Simulation summary

According to DFT-r2SCAN, the (110) surface of Ti3Co2 in P4/mmm (4.2 Å film) (remark: doubtful) has a mean distance to the nearest neighbour of 2.399 Å, a distance between the film's outermost nuclei of 2.177 Å and a shortest distance between two atoms of 2.333 Å.
At the DFT-PBEsol level, the (100) face of monoclinic IrRh2Co4 in C2/m, No. 12 (12.7 Å slab) shows a mean distance to the nearest neighbour of 2.483 Å, a distance between the film's outermost nuclei of 11.90 Å and a shortest distance between two atoms of 2.384 Å.
At the DFT-r2SCAN level, the (001) surface of La5Ga2 in C2/c (8.7 Å film) shows a mean distance to the nearest neighbour of 3.072 Å, a distance between the film's outermost nuclei of 7.145 Å and a shortest distance between two atoms of 2.951 Å.
According to DFT-r2SCAN, the (110) face of B19 WIr in Pmma, No. 51 (8.2 Å slab) has a mean distance to the nearest neighbour of 2.595 Å, a distance between the film's outermost nuclei of 6.800 Å and a shortest distance between two atoms of 2.553 Å.
According to DFT-r2SCAN, the (010) face of orthorhombic Ca4AuAgN2 in Amm2, No. 38 (7.0 Å slab) has a mean distance to the nearest neighbour of 2.393 Å, a distance between the film's outermost nuclei of 5.655 Å and a shortest distance between two atoms of 2.189 Å.
According to DFT-HSE06, the (110) surface of NaTaN2 in I-42d (3.8 Å film) has a mean distance to the nearest neighbour of 1.956 Å, a distance between the film's outermost nuclei of 2.354 Å and a shortest distance between two atoms of 1.776 Å.
At the DFT-PBEsol level, a (110) surface slab of NbRuRhAl (about 8 Å thick, with titanium in place of the outermost aluminum) shows a mean distance to the nearest neighbour of 2.561 Å, a height between the outermost atoms of 6.613 Å and a distance from a replaced site to the nearest atom of the rest of the film of 2.594 Å.
At the r²SCAN+rVV10 level, a sheet of Ca2MnBr6 in C2/m (1 layer) shows a mean distance to the nearest neighbour of 2.780 Å, a height between the outermost atoms of 3.213 Å, a lattice constant a of 4.077 Å and a lattice constant b of 21.26 Å.
According to DFT-r2SCAN, the (100) surface of MnFe3PtNi3 in Imm2 (8.9 Å film) has a mean distance to the nearest neighbour of 2.470 Å, a distance between the film's outermost nuclei of 7.952 Å and a shortest distance between two atoms of 2.377 Å.
According to DFT-r2SCAN, the (110) face of tetragonal Mo2Pd3 in I4/mmm, No. 139 (5.8 Å slab) has a mean distance to the nearest neighbour of 2.645 Å, a distance between the film's outermost nuclei of 4.002 Å and a shortest distance between two atoms of 2.585 Å.
At the DFT-r2SCAN level, the (100) face of tetragonal La2Pd2Sn in P4/mbm, No. 127 (3.9 Å slab) shows a mean distance to the nearest neighbour of 2.807 Å, a distance between the film's outermost nuclei of 2.313 Å and a shortest distance between two atoms of 2.787 Å.
According to DFT-PBEsol, the (11-20) face of rhombohedral lead hafnate in R-3, No. 148 (8.5 Å slab) has a mean distance to the nearest neighbour of 2.075 Å, a distance between the film's outermost nuclei of 7.420 Å and a shortest distance between two atoms of 1.958 Å.
According to DFT-r2SCAN, the (010) surface of ScMoB2 in Amm2 (8.1 Å film) has a mean distance to the nearest neighbour of 2.052 Å, a distance between the film's outermost nuclei of 6.774 Å and a shortest distance between two atoms of 1.734 Å.
According to DFT-PBEsol, a (0001) surface slab of V2Ru (around 13 Å thick, {111} surface in the parent cubic setting, substitutional Nb on the outermost V sites) has a mean distance to the nearest neighbour of 2.530 Å, a height between the outermost atoms of 12.49 Å and a distance from a replaced site to the nearest atom of the rest of the film of 2.561 Å.
At the DFT-PBEsol level, a (110) film of CaNbRh2 (about 9 Å thick (on the ordered crystal's own axes), with Sr for the outermost Ca) shows a mean distance to the nearest neighbour of 2.699 Å, a height between the outermost atoms of 8.141 Å and a distance from a replaced site to the nearest atom of the rest of the film of 3.259 Å.
At the DFT-r2SCAN level, the (10-10) surface of Mg2In7 in P-31m (10.3 Å film) shows a mean distance to the nearest neighbour of 3.042 Å, a distance between the film's outermost nuclei of 8.518 Å and a shortest distance between two atoms of 2.960 Å.